DFT-PBEsol run on rhombohedral CuGaTi₂O₆ in R3, (101̄0) biaxial strain, ε = -2.4% finished: lattice constant c = 13.34 Å, density = 5.500 g/cm³, mean distance to the nearest neighbour = 1.892 Å, shortest distance from Ti to its first shell of neighbours = 1.865 Å, longest distance from Ti to its first shell of neighbours = 2.115 Å, strain normal to the (10-10) plane = 2.376 %
DFT-PBEsol run on cubic Ru₂NiAl in Fm3̄m finished: volume = 12.6 Å³ per atom
DFT-PBEsol run on tetragonal V₂FePt₉ in P4/mmm (remark: without LO-TO splitting) finished: top optical phonon = 238 cm⁻¹
DFT-PBEsol run on hexagonal CsNbS₂ in P6̄m2 (remark: without LO-TO splitting) finished: top optical phonon = 400 cm⁻¹